PBE gives the (010) WMoSi₄ surface (Cmmm) (thickness t = 15.7 Å) a workfunction of 4.5 eV.
PBE gives In₃PAs₂ (P3m1) (remark: doubtful: it includes the strain energy of another functional's geometry) an E_f of -0.2 eV atom⁻¹.
LAK gives a Sb-on-Nb substitution in TaNbCN (R3m) (substitution level 1/7) (remark: doubtful: it includes the strain energy of another functional's geometry) an energy of substitution of 5.8 eV.
HSE06@PBE predicts that the (001) surface of rock-salt BaO (Fm-3m) (14.0 Å film) has an electron affinity χ of 0.9 eV. As measured, BaO (Fm-3m) has an electron affinity of 0.57 eV.
r2SCAN predicts that the (11-20) surface of PdAg3 (P-6m2) (8.4 Å film) has a workfunction of 4.3 eV.
revTPSS predicts that the (110) silicon surface (3.8-Å-thick slab passivated with hydrogen) has an electron affinity χ of 3.0 eV.
PBEsol gives Ca₃Sr (Pm-3m) (remark: doubtful) a mean carrier speed at the Fermi energy of 2.825 10⁵ m/s.
r2SCAN predicts that TiSi3O8 (P3m1) (remark: doubtful: it includes the strain energy of another functional's geometry) has an E_f of -3.0 eV atom⁻¹.
PBEsol gives the (001) iron(II) fluoride surface (P4₂/mnm) (thickness t = 5.6 Å) (remark: not the ground state) a surface energy γ of 0.5 J/m².
PET-OMat-S+D3(BJ) (machine-learned potential) predicts that a S-on-I substitution in potassium tetrafluoroiodate (Fmmm) (substitution level 1/4) has an energy of substitution of 1.3 eV.
PBE predicts that the (11-20) surface of InBP2 (P3m1) (7.3 Å film) has a ⟨d_NN⟩ of 2.100 angstrom, a separation of the film's two opposite outermost atomic planes of 6.399 angstrom and a smallest interatomic separation of 1.910 angstrom.
PBEsol predicts that the (100) t-zirconia surface (thickness t = 9.1 Å) has an ionization energy of 5.1 eV.
r2SCAN gives the (110) antifluorite magnesium silicide surface (thickness t = 6.7 Å) an electron affinity χ of 4.0 eV.
HSE03 gives the (100) surface of Li3AgCl3Br (I4mm) (10.3 Å film) an ionization energy of 6.7 eV.
PBEsol gives a neutral O-site vacancy (next to 1 Ti) in Hf₂ZrTiO₈ (Pm) (supercell of 24 atoms) a calculated width of the largest electronic gap close to E_F of 2.489 eV and a calculated energy gap between occupied and unoccupied states of 0.451 eV.
HSE03 predicts that Al3PAsSb (P3m1) has a calculated width of the largest electronic gap close to E_F of 0.986 eV and a calculated energy gap between occupied and unoccupied states of 0.986 eV.
PBEsol gives neutral S on the Se site in PbSnSSe (R3m) (supercell of 28 atoms) an average outward breathing displacement of the defect's nearest neighbours of -0.057 angstrom and a greatest distance moved by any host atom of 0.062 angstrom.
HSE03 gives SrCaScRuO₆ (R3) a max. atomic spin moment m_s of 2.166 μB.
PBE gives Fe₃Co₂Ni (P-3m1) an electronic density of states near the Fermi level (within about 0.2 eV) of 1.238 states/eV per atom, a spin polarization ratio near the Fermi energy of -75.83 %, an isotropic shear modulus μ (Hill approximation) of 38.30 GPa, an E_VRH of 107.4 GPa, an elastic constant C11 of 307.7 GPa and an elastic constant C12 of 145.3 GPa.
PBEsol predicts that the (001) Mo₂Re surface (Fmmm) (thickness t = 19.9 Å) has a workfunction of 4.8 eV.
PET-OMat-S (machine-learned potential) gives neutral Cd on the Mg site in Cd₄Mg₂S₃Se₃ (P-3m1) (36-atom host supercell, chemical potentials taken from the elemental phases) an E_f of 1.8 eV.
r2SCAN predicts that SiGe (Pmma) (remark: doubtful: it includes the strain energy of another functional's geometry) has an E_f of 0.0 eV atom⁻¹.
PBE+D3(BJ) predicts that BiAsF₁₀ (P4/m) has an average ε_∞ of 2.315, a polarization-averaged long-wavelength refractive index of 1.522 and an extraordinary minus ordinary refractive index of 0.085.
PBE predicts that Sn₂SiGeO₈ (Immm) has a bulk modulus B of 203 GPa.